Calculated properties

otavite (cadmium carbonate) (R-3c, no. 167)
functional: HSE06
theoretical Eg (direct): 5.63 eV

CsBa2SnS4Cl (I4/mcm, no. 140)
functional: HSE06
theoretical Eg (direct): 3.44 eV

KSnAs (P6_3mc, no. 186)
functional: HSE06
theoretical Eg (direct): 0.99 eV

TlBa2TaO6 (I4/m, no. 87)
functional: HSE06
theoretical Eg (direct): 3.99 eV